Simulation summary

DFT-HSE06 run on m-hafnium oxide, substitutional N on the O site next to substitutional Y on the Hf site (N_O–Y_Hf), charge -1, spin 1/2, on the O site with 4 Hf at a mean 2.20 Å, about C1 symmetry, nucleus: Hf with 6 O at 2.04 to 2.30 Å and 1 N at 2.15 Å, 2.15 Å from the atom with the most spin (remark: this charge is never the stable one; the isotropic part lacks core polarization) finished: A_iso(¹⁷⁷Hf) = -16.8 MHz, dipolar ¹⁷⁷Hf hyperfine coupling constant T (A∥ = a_iso + 2T) = 0.91 MHz